First-principles data

Compound; System; Functional; Remark; Et − Ev (+2/0), a-In2O3 [eV]
an O vacancy with 2 La in place of 2 Hf beside it near the interface of amorphous HfO2 on amorphous In2O3; 0.0 Å into the amorphous HfO2 from interface 1; TASK; "one site in one model; the defect moves or rebonds away from this site; the same calculation in HSE06 missed its lab check"; 0.40